First-principles data

At the DFT-LDA level, the Hf-Zr-Ga compound Hf3ZrGa2 (#42) shows a density of states within about 0.4 eV of the Fermi level of 0.954 states/eV per atom.
At the r2SCAN meta-GGA level, a Sn dopant on a Bi site in calcium cadmium bismuth fluoride (CaCdBiF) (#129) (1-in-8 replacement) shows a density of states within about 0.4 eV of the Fermi level of 0.116 states/eV per atom.
According to r2SCAN meta-GGA, a neutral O vacancy (4-fold site) in strontium ruthenium niobium oxide (Sr2RuNbO6) (#87) (30-atom host supercell) has a density of states within about 0.4 eV of the Fermi level of 0.230 states/eV per atom, a spin polarisation near the Fermi level of -87.97 %, a net spin moment of the cell of 3 μB and a largest spin moment on one atom of 0.965 μB.
At the GGA-PBE level, an Au dopant on a Pd site in Hf-Pd-Al compound Hf2PdAl3 (#166) (1-in-4 replacement) shows a density of states within about 0.4 eV of the Fermi level of 0.761 states/eV per atom.